Calculated properties

When a C atom (in a molecule with no bond to the surface; bonded to 2 O and C) of intact adsorbed tBuCOOH on (0001)-oriented β-Si3N4 with surface concentrations of 6.0 × 10¹⁴ NH2/cm² and 6.0 × 10¹⁴ NH/cm² (θ = 0.67 nm⁻²) is calculated with r2SCAN on r2SCAN+rVV10 geometries, the atoms-in-molecules (AIM) charge on C in the ground state is 1.62 e.
We ran ωB97M-V//ωB97X-D3(BJ) on the ligand-exchange pathway from ReF6 + SiH2Cl2 to ReClF5 + SiH2ClF in the gas phase (remark: not checked against measurements; strong spin-orbit coupling is left out) and found that its enthalpy of reaction at 298 K is -32.4 kJ mol⁻¹, its Gibbs free energy of the products relative to the reactants at 100 °C and 1 bar is -37.4 kJ mol⁻¹, its Gibbs free energy of the products relative to the reactants at 200 °C and 1 bar is -38.5 kJ mol⁻¹, its Gibbs free energy of the products relative to the reactants at 300 °C and 1 bar is -39.5 kJ mol⁻¹ and its Gibbs free energy of the products relative to the reactants at 400 °C and 1 bar is -40.5 kJ mol⁻¹.
When a Zn atom (bonded to 4 O at 1.89 to 2.24 Å) in a-In–Ga–Zn–O with cation ratio In:Ga:Zn = 1:2:1 (quenched structure 8, no defects) is calculated with HSE06 on r2SCAN geometries (remark: such values missed their lab check; a learned potential made the glass), the ⁶⁷Zn NQCC (C_Q) is 30.9 MHz.
We ran PBEsol ΔSCF on r2SCAN+rVV10 geometries on a Cl atom (in Cl2HOTi; bonded to Ti; one of 2 alike) of the adsorbed product of the step O-TiCl3* + H2O → O-TiCl2(OH)* + HCl (earlier: TiCl4 binds at O-H and loses Cl as HCl) on amorphous InGaZnO4 with 6.9 OH per nm² (coverage 0.86 per nm²) (remark: not checked against measurements; one small patch, and a learned potential made the glass; the surface is metastable, as it has a lower form; the product may have lower forms) and found that its ΔBE(Cl 2p3/2) vs. Cl bonded to Ti in TiCl4(g) is -2.60 eV.